RPBE gives the fcc Rh(111)/hcp Ru(0001)/fcc Rh(111) heterostructure with an Ru thickness of 7 atomic planes (listed from the bottom up, strained by up to 0.4%, close-packed rows parallel, the two leads twinned) (remark: the same calculation in r2SCAN missed its lab check; an idealized interface) a work of adhesion between the Ru and the upper Rh of 4.25 J m-2.